Computed values

Task: estimate the MACE-MPA-0 (machine-learned potential) result for NaZnCdAlSe3S in P1.
Answer: B0 41 GPa

Task: estimate the PET-MAD-S 1.6 (machine-learned potential) result for LaMg2Zn2 in I4/mmm (remark: doubtful: the cell is unstable against strain in DFT).
Answer: B0 55 GPa

Q: What does PBEsol give for SrAuNiZn in R3m?
A: The B0 is 64 GPa.

Task: estimate the r2SCAN result for Mg2Cd3S5 in I-4m2.
Answer: B0 61 GPa

Task: estimate the SevenNet-0 (machine-learned potential) result for BaYB2O6 in R-3.
Answer: B0 64 GPa

Task: estimate the rVV10 result for Ir4SO3Cl4 in P3m1.
Answer: B0 52 GPa

Task: estimate the rVV10 result for PbMgSe2 in R3m.
Answer: B0 37 GPa

Q: What does MACE-MPA-0 (machine-learned potential) give for Sc2AlSi2 in Immm?
A: The B0 is 99 GPa.

Q: What does r2SCAN give for Rb4HCl3 in Pm-3m?
A: The B0 is 16 GPa.

Task: estimate the PBEsol result for Ag2ScAlO4 in P-3m1 (1 + 1 superlattice).
Answer: B0 149 GPa

Task: estimate the rVV10 result for BiSbS2Br2 in P-1.
Answer: B0 25 GPa

Task: estimate the PBEsol result for KLiBe2P2 in P-3m1.
Answer: B0 50 GPa

Task: estimate the PBEsol result for Ba2B2S5 in P1.
Answer: B0 20 GPa

Task: estimate the PBEsol result for InGa4P3As2 in R3m.
Answer: B0 74 GPa

Task: estimate the PET-MAD-S 1.6 (machine-learned potential) result for InAl2PAs2 in I-4m2.
Answer: B0 67 GPa

Q: What does PET-OMAD-S (machine-learned potential) give for CdGeAs2 in P-4m2?
A: The B0 is 59 GPa.
As measured, CdGeAs2 (I-42d) has a bulk modulus of 69.7 GPa.

Task: estimate the PET-OMAD-S (machine-learned potential) result for GeHfO3 in P21/m.
Answer: B0 94 GPa

Q: What does PET-OMAD-S (machine-learned potential) give for ScRhCuSi in F-43m?
A: The B0 is 157 GPa.

Task: estimate the PBEsol result for VPd5Zn in P4/mmm.
Answer: B0 172 GPa

Task: estimate the PET-MAD-S 1.6 (machine-learned potential) result for LaInSi2 in P-3m1.
Answer: B0 64 GPa

Q: What does PBEsol give for Co3PdGeSi3 in R3?
A: The B0 is 204 GPa.

Task: estimate the MACE-MPA-0 (machine-learned potential) result for BaCdSe2 in P63/mmc.
Answer: B0 44 GPa

Task: estimate the PET-OMat-S (machine-learned potential) result for Pb6Se4S in C2.
Answer: B0 32 GPa

Q: What does SevenNet-l3i5 (machine-learned potential) give for Li4AgAu3Se4 in C2/m?
A: The B0 is 30 GPa.